Computed values

We ran HSE06 + Boltzmann transport with a constant mean free path on cubic Laves phase NbBe2 (after r2SCAN structural relaxation) (remark: the same calculation in r2SCAN missed its lab check) and found that its ordinary weak-field Hall coefficient at 295 K (negative if electron-like) is 2.38 ×10⁻¹⁰ m³/C.

We ran rev-vdW-DF2 on the reaction CCHCHCO* → CHCHC* + CO* on Rh(111) and found that its C-C distance in the transition state (breaking bond) is 1.80 Å, its magnitude of the transition state's imaginary frequency (rigid slab) is 464 cm-1, its net Bader charge on the adsorbate in the transition state is -0.50 e and its zero-point correction to the forward barrier is -0.05 eV.

We ran B2GP-PLYP-D3(BJ)//ωB97X-D3(BJ) on the gas-phase dissociative electron attachment e⁻ + BiI3 → BiI2⁻ + I (remark: not checked against measurements) and found that its thermochemical threshold energy at 0 K is -0.53 eV.

We ran r2SCAN+rVV10 on the Pt(111)/w-Al0.67Sc0.33N(0001)/Pt(111) capacitor in short circuit (8 cation planes thick, ordered alloy with zigzag chains of the rarer cation, fcc Pt strained to fit the film, abrupt single-domain model, with 1/3 H added for each outermost cation at its top interface, polarized toward the top interface) (remark: not checked against measurements) and found that its out-of-plane electric field in the film (negative if it opposes the polarization) is 1.5 MV/cm.

When the band of the Si-O stretch of OH bonded to Si (mixed with the bend of OH bonded to Si; motion of the slab's own bonds; 5 modes per cell) at the reacting site before the step O-H* + HfBr4 → O-HfBr3* + HBr on α-cristobalite SiO2(101) with 4.9 single silanols per nm² (1.6 nm² cell) is calculated with DFT-PBEsol (remark: not checked against measurements), the infrared intensity (per cell, field normal to the surface) is 270 km/mol.

When the gas-phase reaction ZnH(OiPr) → Zn + iPrOH is calculated with transition-state theory on PBE0-D3(BJ) (remark: not checked against measurements), the log10 of the high-pressure rate constant in s⁻¹ (200 °C) is -14.4, the log10 of the high-pressure rate constant in s⁻¹ (300 °C) is -9.5 and the log10 of the high-pressure rate constant in s⁻¹ (400 °C) is -5.9.

We ran RPBE//rev-vdW-DF2 on H2* on CH-precovered Ir(111), 7.8 CH nm⁻² (lateral cell area: 1.03 nm²) (remark: the same calculation in rev-vdW-DF2 missed its lab check on clean surfaces) and found that its adsorption energy (negative if bound) is -0.08 eV and its change in adsorption energy from the clean surface (positive if weaker) is -0.10 eV.

We ran HISS on N on O's site in amorphous In-Ga-Zn oxide (In:Ga:Zn = 2:3:1) (at an O site originally bonded to Ga at 1.81 Å, Ga at 1.87 Å, In at 2.25 Å) (remark: a learned potential made the glass; not checked against measurements, and a related check on crystals missed; a single hole may be bound too weakly; one site in one model) and found that its transition level below conduction band (+1/0) is 1.57 eV, its transition level below conduction band (0/-1) is 1.62 eV, its transition level above valence band (+1/0) is 2.00 eV and its transition level above valence band (0/-1) is 1.95 eV.

When Hf0.5Zr0.5O2 (polar orthorhombic, Pca2_1) co-doped with La on 6.25% and Sc on 6.25% of cation sites, with charge-compensating vacancies on 3.12% of the O sublattice (zero stress, single Hf14Zr14La2Sc2O62 SQS, homogeneous polarization switching via Pbcm, O ions crossing the cation planes) is calculated with HSE06 on r2SCAN+rVV10 geometries (remark: the polar phase is strongly distorted), the computed band gap (at the transition state) is 5.18 eV.

We ran DFT-r2SCAN on a Zn atom (bonded to 4 O at 1.91 to 2.10 Å) in amorphous In-Ga-Zn oxide (In:Ga:Zn = 1:1:2) (defect-free, quenched sample 2) (remark: such values missed their lab check; a learned potential made the glass) and found that its quadrupole coupling C_Q of ⁶⁷Zn is 37.1 MHz and its field-gradient asymmetry η is 0.81.

We ran ωB97M-V//ωB97X-D3(BJ) on the gas-phase ion-pair formation e⁻ + TiF2Cl → TiFCl⁺ + F⁻ + e⁻ (remark: not checked against measurements) and found that its thermochemical threshold energy at 0 K is 10.81 eV.

We ran HSE06 on r2SCAN+rVV10 geometries on co-substituted orthorhombic HfO2 (space group Pbcn, No. 60) with 12.5% Nb occupancy of the cation sites and 6.25% N occupancy of the anion sites (stress-free, Hf28Nb4O60N4 SQS supercell, one configuration) (remark: not checked against measurements) and found that its computed band gap (counting any defect levels) is 4.44 eV.

We ran PBEsol in Quantum ESPRESSO on r2SCAN+rVV10 geometries on a zero-bias junction of w-AlN(0001) with Hf-terminated HfN(111) on both sides (8 cation layers thick, rock-salt HfN strained to match the film, abrupt interfaces, single domain) (remark: the same calculation in HSE06 missed its lab check) and found that its electron barrier (interface that the polarization points away from) is 0.35 eV, its electron barrier (interface that the polarization points toward) is 1.88 eV, its hole barrier (interface that the polarization points away from) is 3.89 eV and its hole barrier (interface that the polarization points toward) is 2.36 eV.

When the second transition state (TS2) in the mechanism by which HBr cleaves the Ga–N bond of GaCl2(H2O)-NH2 (a cluster representing GaN) in water (3 further explicit waters, etchant at 1 mol/L, its parts already together, a path on which the metal first binds the new group; at this point: Ga-N breaks and H transfer) is calculated with B3LYP-D4/C-PCM, the Ga-N distance (bond to the leaving group) is 2.840 Å and the magnitude of the imaginary frequency is 156 cm-1.

When anti-site disordering in cubic CoSi (No. 198) (long-range order parameter 0.50, where 1 is ordered and 0 random, begun with parallel moments) is calculated with r2SCAN on PBEsol geometries (remark: the lattice partly rebuilt itself on relaxing; a cell changed shape, which a film might not allow; not fully relaxed; this functional tends to overestimate metals' moments), the mean size of an atom's magnetic moment is 0.17 μB and the largest size of an atom's magnetic moment is 1.65 μB.

We ran RPBE on r2SCAN+rVV10 geometries on Cr adatom on free-standing graphene with a H-passivated six-atom pore (one ring missing), one H on each of the 6 rim atoms (remark: the same calculation in r2SCAN+rVV10 missed its lab check) and found that its binding energy (at its deepest site, against the free atom, positive if bound) is 0.16 eV, its energy relative to the free atom (at the transition state for passing through) is 1.13 eV, its energy relative to an adatom on the pristine sheet (at its deepest site) is -0.21 eV and its energy relative to an adatom on the pristine sheet (at the transition state for passing through) is 1.09 eV.

We ran r2SCAN+rVV10 on an isolated Cu adatom on free-standing 1H-phase monolayer MoS2 with one S vacancy in the top surface, strained biaxially by +4% (tensile) (adsorption site on approach from below) and found that its Bader charge of Cu is 0.58 e, its Hirshfeld moment of Cu is 0.02 μB, its net spin moment is 1 μB, its shortest Cu-S distance is 2.24 Å and its shortest Cu-Mo distance is 2.60 Å.

When the reaction CH3(g) + H* → CH4(g) (abstraction by a radical) at a surface Si atom on H-covered 4H-SiC(0001) (0.98 nm² cell) is calculated with RPBE//r2SCAN+rVV10 (remark: not checked against measurements), the adsorption energy before reaction (negative if bound) is 0.02 eV, the reaction energy (from the separated reactants to the separated products) is -0.95 eV, the reaction energy (from the separated reactants to the adsorbed products, before desorption) is -0.91 eV and the desorption energy of the gaseous product is -0.03 eV.

When the gas-phase ion-pair formation e⁻ + CH2=NH → H2CN⁺ (rearranged) + H⁻ + e⁻ (parent molecule: methanimine) is calculated with PBE0-D3(BJ)//ωB97X-D3(BJ) (remark: not checked against measurements), the thermochemical threshold energy at 0 K is 10.58 eV.

We ran DFT-r2SCAN on an O atom (bonded to 1 In and 2 Ga; 3.16 Å from the defect) at interstitial H (charge +1; as a hydroxyl; nearest metals In at 2.4 Å, In at 2.6 Å, In at 2.7 Å, In at 2.7 Å and Ga at 2.9 Å) in amorphous oxide of In and Ga in the atomic ratio 2:1 (remark: such values missed their lab check; a learned potential made the glass) and found that its quadrupole coupling C_Q of ¹⁷O is 4.67 MHz and its field-gradient asymmetry η is 0.17.

We ran DFT-r2SCAN on an O atom (bonded to 1 In and 2 Ga; to 2 In and 2 Ga without the defect; 2.35 Å from the defect) at an O vacancy (charge +2; the missing O was bonded to 3 In and 1 Ga; nearest metals In at 2.2 Å, Ga at 2.3 Å, In at 2.5 Å, In at 2.6 Å and Ga at 3.8 Å) in amorphous oxide of In and Ga in the atomic ratio 1:1 (remark: such values missed their lab check; a learned potential made the glass) and found that its quadrupole coupling C_Q of ¹⁷O is 4.18 MHz and its field-gradient asymmetry η is 0.76.

We ran LDA on r2SCAN+rVV10 geometries on a free-standing (111) film of 8 cation layers cut from polar orthorhombic (Pca21) ZrO2 (polar axis c, with 4 H2O taken up on each face per 46 Å² cell) (remark: not checked against measurements) and found that its energy of the crystal that it was cut from relative to the bulk monoclinic (P21/c) phase is 40.1 meV per cation.

When an O atom (bonded to 1 In and 2 Ga; 3.28 Å from the defect) at an O vacancy holding two H (charge +2; as one H on metal and a hydroxyl; the missing O was bonded to 2 In and 1 Ga; nearest metals Ga at 1.9 Å, In at 2.0 Å, In at 2.3 Å, Ga at 3.3 Å and Zn at 3.6 Å) in melt-quenched amorphous InGaZnO4 (quench rate 3 K/ps) is calculated with LAK on r2SCAN geometries (remark: such values missed their lab check; a learned potential made the glass), the quadrupole coupling C_Q of ¹⁷O is 5.64 MHz.

We ran r2SCAN+rVV10//rev-vdW-DF2 on Co(EtCp) adsorbed on Si-terminated CoSi2(111) (remark: the same calculation in rev-vdW-DF2 missed its lab check) and found that its formation energy (against Co(s), CH4(g) and H2(g)) is 5.79 eV.